Simulation summary

Within r2SCAN-D4//ωB97X-D3(BJ), the gas-phase dissociation InMe(iPr) → In(iPr) + CH3 (remark: not checked against measurements) is found to have a bond dissociation energy D_0 of 1.16 eV. the gas-phase dissociation GeMe(CF3) → Ge(CF3) + CH3 was studied in CCSD(T)//ωB97X-D3(BJ) (remark: not checked against measurements), where its bond dissociation energy D_0 equals 2.83 eV. Within B2GP-PLYP-D3(BJ)//ωB97X-D3(BJ), the gas-phase dissociation Hf(EtCp)(NMe2)2 → Hf(EtCp)(NMe2) + NMe2 (remark: not checked against measurements) is found to have a bond dissociation energy D_0 of 4.12 eV. the gas-phase dissociation CoCp(CO) → CoCp + CO was studied in r2SCAN-D4//ωB97X-D3(BJ) (remark: not checked against measurements), where its bond dissociation energy D_0 equals 2.60 eV. Within PBE0-D3(BJ)//ωB97X-D3(BJ), SiHF2 → SiHF + F (gas phase) (remark: not checked against measurements) is found to have a bond dissociation energy D_0 of 5.23 eV. Within CCSD(T)//ωB97X-D3(BJ), MoHF2 → MoF2 + H (gas phase) (remark: not checked against measurements) is found to have a bond dissociation energy D_0 of 2.68 eV. the gas-phase dissociation RuH2(CO)3 → RuH2(CO)2 + CO was studied in r2SCAN-D4//ωB97X-D3(BJ) (remark: not checked against measurements), where its bond dissociation energy D_0 equals 1.79 eV. Within r2SCAN-D4//ωB97X-D3(BJ), the gas-phase dissociation SnMe2(vinyl) → SnMe(vinyl) + CH3 (remark: not checked against measurements) is found to have a bond dissociation energy D_0 of 1.55 eV.